{"compound": "CoNiTiZn (100) surface", "space_group": "I-4m2, #119", "system": "5.8 Å film", "method": "HSE06", "calculated band gap [eV]": 0.0}
{"compound": "AgMgO2", "space_group": "Cmmm, #65", "method": "WC", "calculated band gap [eV]": 0.0}
{"compound": "PbTa8", "space_group": "I4/mmm, #139", "method": "HSE06", "calculated band gap [eV]": 0.0}
{"compound": "P5Y (001) surface", "space_group": "P21/m, #11", "system": "5.2 Å film", "method": "HSE12s", "calculated band gap [eV]": 0.0}
{"compound": "PtS8Sn3", "space_group": "P2/m, #10", "method": "HSE06+D3", "calculated band gap [eV]": 2.4}
{"compound": "Co4Ni", "system": "(110) film, about 8 Å thick ({210} on the underlying cubic axes)", "method": "GGA-PBEsol", "calculated band gap [eV]": 0.0}
{"compound": "La3O3Se", "space_group": "R-3, #148", "method": "HSE06", "calculated band gap [eV]": 0.7}
{"compound": "In5Ir2", "system": "thin (001)-oriented layer, about 11 Å thick, with Zn for the outermost In", "method": "GGA-PBEsol", "calculated band gap [eV]": 0.0}